Al2In2PAsSb2 (space group Fmm2) by MACE-MPA-0 (machine-learned potential) → ΔEf -0.2 eV atom⁻¹
HgMg3Se4 (space group P-43m) by optB86b-vdW → ΔEf -1.0 eV atom⁻¹
MgHg₅SSe₅ (space group #8) by PBEsol → ΔEf -0.3 eV atom⁻¹
SrSc₂In₃ (space group #123) by r²SCAN → ΔEf -0.5 eV atom⁻¹
Ba₂CaWO₆ (space group #87) by MS-PBEl → ΔEf -2.7 eV atom⁻¹
Mg₃GaO (space group #221) by r2SCAN+rVV10 → ΔEf -1.1 eV atom⁻¹
NbAsO₅ (space group #85) by r²SCAN → ΔEf -2.1 eV atom⁻¹
Sr3Bi2 (space group P-3m1) by PBEsol → ΔEf -0.9 eV atom⁻¹
Sn2SiGeO8 (space group I-4m2) by r²SCAN → ΔEf -2.0 eV atom⁻¹
Y2Ag (space group I4/mcm) by PBEsol → ΔEf -0.2 eV atom⁻¹
RbTlI₂O₆ (space group #6) by r2SCAN+rVV10 → ΔEf -0.9 eV atom⁻¹
LaCoGe3 (space group I4mm) by WC (remark: doubtful: it includes the strain energy of another functional's geometry) → ΔEf -0.7 eV atom⁻¹
Nb₂Ta₃V (space group #166) by r2SCAN+D3(BJ)-ATM → ΔEf 0.1 eV atom⁻¹
ordered Ta₂.₅Nb₀.₅Rh (space group #115) by LDA (remark: doubtful: it includes the strain energy of another functional's geometry) → ΔEf -0.3 eV atom⁻¹
Au₂Cd₃ (space group #164) by PET-OMat-S (machine-learned potential) → ΔEf -0.2 eV atom⁻¹
Hf₃As₄ (space group #220) by mBEEF → ΔEf -0.8 eV atom⁻¹